Computed values

Crystal  Symmetry  Functional  Remark  Mean electron mass [electron masses]
ordered W0.25Mo0.75S2  Pmm2  LDA  doubtful  0.77